Q: What does DFT-HSE06 give for the (100) surface of strontium manganese silicide (SrMnSi) in P4/nmm (t_film = 7.9 Å) (remark: doubtful: it includes the strain energy of another functional's geometry)?
A: The γ_surf is 1.18 J m-2.

Q: What does DFT-r2SCAN give for the (110) surface of Au-Cu compound Au5Cu3 in P4/mmm (t_film = 10.0 Å)?
A: The γ_surf is 1.24 J m-2.

Q: What does HISS give for the (110) surface of Mn-Fe-Ni compound MnFe2Ni in P4mm (t_film = 6.9 Å) (remark: doubtful: it includes the strain energy of another functional's geometry)?
A: The γ_surf is 0.49 J m-2.

Q: What does SOGGA give for the (10-10) surface of zirconium germanide (Zr2Ge) in P-62m (t_film = 12.8 Å) (remark: doubtful: it includes the strain energy of another functional's geometry)?
A: The γ_surf is 2.13 J m-2.